Simulation summary

TiSi2C3 [I-4m2], +2% biaxial strain in the (001) plane
functional: DFT-PBE
remark: doubtful
ε(0): 16.5